Simulation summary

Formula & Space group & Theory & Volume [Å³/atom] \\
\hline
gallium(III) telluride (Ga$_2$Te$_3$) & Cc & HSE06 & 32.1 \\
lithium tantalum osmium silicide (LiTaOsSi) & F$\bar{4}$3m & r2SCAN & 13.8 \\